DFT results

GaNiDy₃S₇ [P6₃]
functional: HSE
remark: 4f levels left out
computed band gap: 2.85 eV

TiHfO₄ [P1]
functional: HSE
computed band gap: 4.63 eV
measured: TiHfO4 (orthorhombic, Pbcn): optical gap = 3.42 eV (film, annealed, indirect allowed transition, XPS Hf:Ti 0.38:0.62, optical absorption)

SrPdCuZn [R3m]
functional: r²SCAN
computed band gap: 0.00 eV

TlAgHgS2 [C2/m]
functional: HSE
computed band gap: 1.04 eV

NpFeAg₂O₆ [C2/m]
functional: HSE
computed band gap: 1.97 eV

TlInP2Se6 [P-1]
functional: HSE
computed band gap: 2.18 eV

Sn₃Li₄O₈ [R3̄m]
functional: HSE
computed band gap: 4.43 eV

KNdS₂O₈ [P1̄]
functional: HSE
remark: 4f levels left out
computed band gap: 7.52 eV